According to r2SCAN+U, orthorhombic Cu₃SrO₄ in No. 47 has a bulk elastic modulus of 141 GPa.

At the r2SCAN+rVV10 level, CsAgCuF6 in C2/c shows a bulk elastic modulus of 41 GPa.

At the r2SCAN+rVV10 level, tetragonal In₄CdAs₄Te in No. 82 shows a bulk elastic modulus of 55 GPa.

At the r2SCAN+rVV10 level, tetragonal Bi₂SnZn in No. 122 shows a bulk elastic modulus of 42 GPa.

At the r2SCAN meta-GGA level, SrCdFe2O6 in R32 shows a bulk elastic modulus of 176 GPa.

According to r2SCAN meta-GGA, tetragonal Co₂Fe in No. 139 has a bulk elastic modulus of 200 GPa.

At the r2SCAN meta-GGA level, rhombohedral calcium hexafluorosilicate in No. 148 shows a bulk elastic modulus of 12 GPa.

At the r2SCAN meta-GGA level, tetragonal iron tetrafluoride in No. 141 shows a bulk elastic modulus of 63 GPa.

According to r2SCAN+U, monoclinic Tc₃AlCu₃LaO₁₂ in No. 13 has a bulk elastic modulus of 226 GPa.

At the r2SCAN+U level, orthorhombic MoVF₇ in No. 74 shows a bulk elastic modulus of 27 GPa.

At the r2SCAN meta-GGA level, TaFe3 in P4/mmm shows a bulk elastic modulus of 183 GPa.

According to r2SCAN meta-GGA, rhombohedral magnesium cyanamide in No. 166 has a bulk elastic modulus of 106 GPa.